Relaxed structures from a DFT study of Al(CH3)2 adsorbed on Al/Ir-terminated IrAl(110) precovered with 7.8 CH3 per nm²

They can include metastable forms and reference structures, such as a clean host or a free molecule. Learned potentials proposed many of the starting structures, and made any amorphous part.

A slab (Al33C10H30Ir32), relaxed in rev-vdW-DF2 with the first 32 atoms held:
105
Lattice="10.4141 0 0 -3.4714 9.8185 0 0 0 25" pbc="T T F"
Ir 0.868 1.227 6
Al 3.471 1.227 6
Ir 6.075 1.227 6
Al 8.678 1.227 6
Al 0 3.682 6
Ir 2.603 3.682 6
Al 5.207 3.682 6
Ir 7.81 3.682 6
Ir -0.868 6.136 6
Al 1.736 6.136 6
Ir 4.339 6.136 6
Al 6.943 6.136 6
Al -1.736 8.591 6
Ir 0.868 8.591 6
Al 3.471 8.591 6
Ir 6.075 8.591 6
Al 0 0 8.126
Ir 2.603 0 8.126
Al 5.207 0 8.126
Ir 7.81 0 8.126
Ir -0.868 2.455 8.126
Al 1.736 2.455 8.126
Ir 4.339 2.455 8.126
Al 6.943 2.455 8.126
Al -1.736 4.909 8.126
Ir 0.868 4.909 8.126
Al 3.471 4.909 8.126
Ir 6.075 4.909 8.126
Ir -2.603 7.364 8.126
Al 0 7.364 8.126
Ir 2.603 7.364 8.126
Al 5.207 7.364 8.126
Ir 0.894 1.213 10.196
Ir 7.815 3.668 10.199
Ir -0.885 6.146 10.194
Ir 4.326 6.146 10.206
Ir 0.864 8.604 10.206
Ir 6.088 8.575 10.207
Al 3.485 1.249 10.329
Ir 6.061 1.231 10.257
Al 8.691 1.222 10.284
Al -0.006 3.677 10.273
Ir 2.617 3.691 10.25
Al 5.199 3.67 10.312
Al 1.726 6.146 10.292
Al 6.937 6.136 10.277
Al -1.735 8.589 10.297
Al 3.477 8.59 10.31
Ir -0.867 2.464 12.338
Ir 2.583 0.012 12.401
Ir 7.859 0.009 12.389
Al 1.698 2.455 12.368
Al 6.99 2.498 12.417
Ir 0.817 4.904 12.351
Ir 6.092 4.931 12.353
Al 8.659 4.88 12.392
Al 3.473 4.955 12.418
Al 5.179 7.345 12.449
Al -0.014 7.38 12.368
Ir 2.571 7.361 12.403
Ir 7.797 7.351 12.406
Al 1.74 9.816 12.406
Al 6.945 9.8 12.386
Ir 4.342 2.488 12.544
H 5.472 0.357 14.345
C 5.184 1.435 14.298
C -0.097 2.055 14.336
C 3.591 3.56 14.347
H 3.181 4.594 14.4
C 8.015 0.044 14.541
C 2.463 0.065 14.55
C 0.312 5.099 14.451
C -2.311 7.107 14.528
H 0.888 2.477 14.599
C 2.478 7.336 14.552
H -0.066 1.006 14.658
H 6.074 1.938 14.699
H -0.623 4.601 14.748
H 2.804 2.962 14.834
Al 6.267 5.132 14.82
H 0.26 6.13 14.817
H 2.55 1.085 14.938
H 8.172 1.063 14.9
H 8.135 6.067 14.916
H 2.312 6.327 14.938
H -1.351 7.502 14.879
H 1.661 7.967 14.944
H 5.381 9.255 14.92
H -1.955 9.482 14.922
H 4.392 1.501 15.045
H -0.81 2.57 14.991
H 4.447 3.573 15.038
H 1.116 4.598 15.011
H 3.412 7.7 14.972
H -0.198 9.288 15
H 3.634 9.478 15.006
H 7.319 7.653 15.069
H 7.77 2.997 15.466
H 5.162 7.353 15.823
C 7.216 3.801 15.969
C 5.324 6.306 16.111
H 4.345 5.896 16.408
H 7.933 4.341 16.613
H 6.492 3.327 16.655
H 5.955 6.313 17.018

A slab (Al33C10H30Ir32), relaxed in rev-vdW-DF2 with the first 32 atoms held:
105
Lattice="10.4141 0 0 -3.4714 9.8185 0 0 0 25" pbc="T T F"
Ir 0.868 1.227 6
Al 3.471 1.227 6
Ir 6.075 1.227 6
Al 8.678 1.227 6
Al 0 3.682 6
Ir 2.603 3.682 6
Al 5.207 3.682 6
Ir 7.81 3.682 6
Ir -0.868 6.136 6
Al 1.736 6.136 6
Ir 4.339 6.136 6
Al 6.943 6.136 6
Al -1.736 8.591 6
Ir 0.868 8.591 6
Al 3.471 8.591 6
Ir 6.075 8.591 6
Al 0 0 8.126
Ir 2.603 0 8.126
Al 5.207 0 8.126
Ir 7.81 0 8.126
Ir -0.868 2.455 8.126
Al 1.736 2.455 8.126
Ir 4.339 2.455 8.126
Al 6.943 2.455 8.126
Al -1.736 4.909 8.126
Ir 0.868 4.909 8.126
Al 3.471 4.909 8.126
Ir 6.075 4.909 8.126
Ir -2.603 7.364 8.126
Al 0 7.364 8.126
Ir 2.603 7.364 8.126
Al 5.207 7.364 8.126
Ir 0.886 1.217 10.197
Ir 7.821 3.668 10.201
Ir -0.89 6.148 10.196
Ir 4.324 6.145 10.204
Ir 0.85 8.61 10.203
Ir 6.104 8.561 10.2
Ir 6.068 1.232 10.261
Al 8.691 1.218 10.282
Al 3.483 1.252 10.331
Al -0.003 3.682 10.284
Ir 2.617 3.691 10.254
Al 5.201 3.669 10.316
Al 1.726 6.149 10.291
Al 6.936 6.125 10.278
Al -1.734 8.59 10.297
Al 3.477 8.592 10.292
Ir 7.833 0.003 12.342
Ir 0.845 4.914 12.35
Ir 2.583 0.007 12.407
Ir -0.858 2.448 12.368
Al 1.71 2.455 12.361
Al 6.999 2.5 12.423
Ir 6.09 4.918 12.365
Al 8.667 4.869 12.407
Al 3.486 4.962 12.431
Al 5.174 7.331 12.43
Ir 7.793 7.333 12.398
Al -0.018 7.374 12.367
Ir 2.593 7.378 12.38
Al 1.725 9.817 12.394
Al 6.941 9.79 12.378
Ir 4.35 2.476 12.549
H 5.655 0.392 14.329
C 5.254 1.432 14.306
C 3.503 3.499 14.346
H 3.155 4.556 14.406
C 0.244 5.294 14.403
C 5.019 9.333 14.36
C -0.344 2.138 14.45
C -2.495 7.144 14.541
C 2.217 7.652 14.492
C 2.437 0.088 14.551
H 0.351 1.321 14.679
H 6.093 2.013 14.718
H -0.674 4.777 14.724
H 0.126 6.341 14.706
H 4.858 8.29 14.671
H 6.055 9.563 14.651
H 2.646 2.944 14.763
Al 6.162 5.075 14.846
H 1.219 8.037 14.757
H 2.546 1.107 14.936
H 0.089 3.043 14.883
H 7.985 6.106 14.929
H -1.582 7.592 14.947
H 2.943 8.345 14.928
H -1.99 9.523 14.924
H 7.852 0.146 15.001
H 4.449 1.422 15.045
H 9.141 1.909 14.981
H 1.069 4.888 15.011
H 2.318 6.685 14.995
H 7.072 7.644 15.032
H -0.243 9.298 15.017
H 4.308 3.444 15.093
H 7.937 3.188 15.567
H 4.214 6.717 15.764
C 7.21 3.863 16.033
C 5.017 6.069 16.128
H 6.514 3.251 16.634
H 7.76 4.49 16.757
H 4.55 5.312 16.784
H 5.669 6.677 16.779

A slab (Al33C10H30Ir32), relaxed in rev-vdW-DF2 with the first 32 atoms held:
105
Lattice="10.4141 0 0 -3.4714 9.8185 0 0 0 25" pbc="T T F"
Ir 0.868 1.227 6
Al 3.471 1.227 6
Ir 6.075 1.227 6
Al 8.678 1.227 6
Al 0 3.682 6
Ir 2.603 3.682 6
Al 5.207 3.682 6
Ir 7.81 3.682 6
Ir -0.868 6.136 6
Al 1.736 6.136 6
Ir 4.339 6.136 6
Al 6.943 6.136 6
Al -1.736 8.591 6
Ir 0.868 8.591 6
Al 3.471 8.591 6
Ir 6.075 8.591 6
Al 0 0 8.126
Ir 2.603 0 8.126
Al 5.207 0 8.126
Ir 7.81 0 8.126
Ir -0.868 2.455 8.126
Al 1.736 2.455 8.126
Ir 4.339 2.455 8.126
Al 6.943 2.455 8.126
Al -1.736 4.909 8.126
Ir 0.868 4.909 8.126
Al 3.471 4.909 8.126
Ir 6.075 4.909 8.126
Ir -2.603 7.364 8.126
Al 0 7.364 8.126
Ir 2.603 7.364 8.126
Al 5.207 7.364 8.126
Ir 0.894 1.213 10.196
Ir 7.815 3.668 10.199
Ir -0.885 6.147 10.194
Ir 4.325 6.146 10.206
Ir 0.863 8.604 10.206
Ir 6.088 8.575 10.207
Al 3.485 1.249 10.33
Ir 6.061 1.231 10.257
Al 8.691 1.222 10.284
Al -0.006 3.677 10.272
Ir 2.617 3.691 10.25
Al 5.199 3.67 10.312
Al 1.726 6.147 10.292
Al 6.936 6.136 10.277
Al -1.735 8.589 10.297
Al 3.477 8.591 10.31
Ir -0.867 2.465 12.338
Ir 0.817 4.904 12.35
Ir 2.583 0.012 12.401
Ir 7.859 0.01 12.389
Al 1.698 2.455 12.368
Al 6.99 2.498 12.417
Ir 6.092 4.931 12.353
Al 8.659 4.88 12.393
Al 3.473 4.955 12.418
Al 5.178 7.345 12.449
Al -0.014 7.38 12.368
Ir 2.571 7.361 12.403
Ir 7.796 7.35 12.406
Al 1.74 9.816 12.406
Al 6.945 9.799 12.385
Ir 4.342 2.488 12.544
H 5.473 0.357 14.345
C 5.183 1.434 14.299
C -0.097 2.059 14.336
C 3.591 3.559 14.347
H 3.181 4.595 14.4
C 0.307 5.103 14.45
C 8.017 0.048 14.541
C 2.46 0.066 14.549
C -2.32 7.11 14.53
H 0.888 2.482 14.599
C 2.463 7.344 14.551
H -0.065 1.01 14.659
H 6.072 1.939 14.7
H -0.627 4.603 14.745
H 2.803 2.962 14.834
Al 6.263 5.133 14.82
H 0.252 6.134 14.814
H 2.547 1.086 14.937
H 8.174 1.068 14.898
H 8.127 6.07 14.919
H 2.306 6.335 14.938
H -1.361 7.506 14.883
H 1.637 7.967 14.938
H 5.383 9.259 14.921
H -1.958 9.484 14.921
H 4.39 1.498 15.045
H -0.81 2.574 14.992
H 4.445 3.572 15.039
H 1.111 4.603 15.011
H 3.391 7.72 14.975
H -0.202 9.289 15.001
H 3.636 9.484 15.008
H 7.308 7.655 15.068
H 7.768 3.002 15.469
H 5.144 7.351 15.812
C 7.213 3.805 15.971
C 5.311 6.306 16.105
H 4.331 5.893 16.396
H 7.928 4.346 16.616
H 6.488 3.331 16.656
H 5.935 6.319 17.016

A slab (Al33C10H30Ir32), relaxed in rev-vdW-DF2 with the first 32 atoms held:
105
Lattice="10.4141 0 0 -3.4714 9.8185 0 0 0 25" pbc="T T F"
Ir 0.868 1.227 6
Al 3.471 1.227 6
Ir 6.075 1.227 6
Al 8.678 1.227 6
Al 0 3.682 6
Ir 2.603 3.682 6
Al 5.207 3.682 6
Ir 7.81 3.682 6
Ir -0.868 6.136 6
Al 1.736 6.136 6
Ir 4.339 6.136 6
Al 6.943 6.136 6
Al -1.736 8.591 6
Ir 0.868 8.591 6
Al 3.471 8.591 6
Ir 6.075 8.591 6
Al 0 0 8.126
Ir 2.603 0 8.126
Al 5.207 0 8.126
Ir 7.81 0 8.126
Ir -0.868 2.455 8.126
Al 1.736 2.455 8.126
Ir 4.339 2.455 8.126
Al 6.943 2.455 8.126
Al -1.736 4.909 8.126
Ir 0.868 4.909 8.126
Al 3.471 4.909 8.126
Ir 6.075 4.909 8.126
Ir -2.603 7.364 8.126
Al 0 7.364 8.126
Ir 2.603 7.364 8.126
Al 5.207 7.364 8.126
Ir 0.849 1.244 10.195
Ir 6.067 1.228 10.206
Ir 2.595 3.693 10.203
Ir 7.823 3.676 10.197
Ir -0.856 6.135 10.215
Ir 4.346 6.133 10.205
Ir 0.847 8.605 10.217
Ir 6.097 8.571 10.195
Al 3.491 1.219 10.315
Al 8.661 1.211 10.278
Al -0.002 3.689 10.3
Al 5.206 3.677 10.289
Al 6.949 6.13 10.284
Al 1.732 6.154 10.3
Al -1.716 8.602 10.306
Al 3.442 8.598 10.297
Ir 6.075 4.924 12.344
Ir 4.312 9.805 12.323
Ir 2.638 0.024 12.37
Al 6.916 2.418 12.377
Ir 9.518 2.425 12.365
Al 1.723 2.45 12.377
Ir 4.355 2.49 12.377
Al -1.728 4.903 12.383
Ir 0.865 4.899 12.402
Al 3.478 4.936 12.438
Ir 2.576 7.376 12.371
Al 5.183 7.358 12.424
Ir 7.806 7.353 12.378
Al 6.935 9.8 12.367
Al 0.012 7.414 12.487
Al 5.227 0.011 13.1
C 1.925 0.63 14.334
C 6.751 4.414 14.343
C 5.102 9.239 14.285
C 4.014 3.08 14.447
H 1.683 1.69 14.528
C 9.309 2.435 14.512
C 1.095 4.648 14.527
C 7.745 7.27 14.528
H 6.743 3.346 14.616
H 5.113 8.176 14.577
H 6.097 9.618 14.571
H 1.033 0.097 14.688
H 3.875 4.155 14.667
H 7.737 4.786 14.654
H 8.389 1.938 14.841
H 3.184 2.562 14.926
H -1.105 3.449 14.922
H 1.189 3.607 14.858
H 1.952 5.191 14.943
H -1.903 6.587 14.915
H 6.776 6.914 14.891
Al 2.084 7.69 14.9
H 2.74 0.38 15.023
H -0.266 1.899 14.976
H 4.927 2.8 14.979
H 6.014 4.91 14.99
H 0.186 5.049 14.988
H -2.469 8.243 14.98
H 4.4 9.722 14.971
H 6.124 1.058 15.071
C 5.479 0.172 15.207
H 4.337 6.382 15.526
H 4.533 0.512 15.649
H -0.45 8.184 15.601
C 0.407 7.611 15.971
H 2.528 9.455 16.026
C 3.544 6.934 16.055
H 0.056 6.602 16.228
H 4.039 7.707 16.668
H 3.066 6.229 16.758
H 0.709 8.081 16.926

A slab (Al33C10H30Ir32), relaxed in rev-vdW-DF2 with the first 32 atoms held:
105
Lattice="10.4141 0 0 -3.4714 9.8185 0 0 0 25" pbc="T T F"
Ir 0.868 1.227 6
Al 3.471 1.227 6
Ir 6.075 1.227 6
Al 8.678 1.227 6
Al 0 3.682 6
Ir 2.603 3.682 6
Al 5.207 3.682 6
Ir 7.81 3.682 6
Ir -0.868 6.136 6
Al 1.736 6.136 6
Ir 4.339 6.136 6
Al 6.943 6.136 6
Al -1.736 8.591 6
Ir 0.868 8.591 6
Al 3.471 8.591 6
Ir 6.075 8.591 6
Al 0 0 8.126
Ir 2.603 0 8.126
Al 5.207 0 8.126
Ir 7.81 0 8.126
Ir -0.868 2.455 8.126
Al 1.736 2.455 8.126
Ir 4.339 2.455 8.126
Al 6.943 2.455 8.126
Al -1.736 4.909 8.126
Ir 0.868 4.909 8.126
Al 3.471 4.909 8.126
Ir 6.075 4.909 8.126
Ir -2.603 7.364 8.126
Al 0 7.364 8.126
Ir 2.603 7.364 8.126
Al 5.207 7.364 8.126
Ir 0.882 1.213 10.199
Ir 6.085 1.229 10.193
Ir 2.632 3.658 10.194
Ir 7.799 3.693 10.205
Ir 4.316 6.16 10.204
Ir 0.86 8.593 10.197
Al 3.481 1.225 10.284
Al 8.68 1.235 10.284
Al 0.011 3.67 10.28
Al 5.214 3.696 10.29
Ir -0.867 6.128 10.261
Al 1.735 6.125 10.297
Al 6.945 6.148 10.324
Al -1.746 8.568 10.32
Al 3.461 8.599 10.305
Ir 6.084 8.586 10.261
Al 0.021 0.049 12.402
Ir 2.621 0 12.383
Al 5.21 0.011 12.369
Ir 7.774 0.069 12.392
Ir -0.855 2.446 12.371
Al 1.733 2.424 12.427
Ir 4.332 2.468 12.362
Al 6.95 2.505 12.422
Al 8.646 4.834 12.414
Ir 0.885 4.855 12.37
Al 3.47 4.907 12.381
Ir 6.068 4.915 12.381
Al 0.019 7.366 12.376
Ir 2.586 7.35 12.4
Al 5.171 7.382 12.384
Ir -2.584 7.351 12.513
H -0.382 6.304 14.229
C 6.678 8.079 14.247
C -1.424 6.678 14.283
H 5.581 7.962 14.347
C 4.827 2.15 14.449
C 1.444 4.406 14.439
C 5.463 5.312 14.432
C 2.644 0.007 14.527
C 7.724 0.211 14.543
C 2.218 7.547 14.524
H 6.822 9.145 14.51
H 4.694 6.08 14.614
H 1.68 3.36 14.701
H 4.868 1.101 14.771
H 5.768 2.62 14.766
H 2.299 4.997 14.802
H -1.969 5.85 14.764
H 2.65 1.022 14.934
H 7.018 0.953 14.94
Al 9.449 2.424 14.859
H 5.091 4.398 14.901
H 1.384 6.933 14.882
H 2.023 8.577 14.855
H -1.715 9.321 14.912
H 0.052 9.301 14.931
H 8.715 0.419 14.988
H 4.016 2.625 15.023
H 6.356 5.635 14.98
H -1.41 7.52 14.982
H 3.973 9.068 14.988
H 0.579 4.688 15.067
H 3.116 7.206 15.065
H 7.076 7.516 15.097
H 7.379 4.029 15.401
C 8.182 3.508 15.932
H 0.662 0.618 16.091
C 0.16 1.574 16.27
H 8.749 4.255 16.517
H 0.935 2.283 16.609
H 7.713 2.835 16.672
H 9.887 1.434 17.123
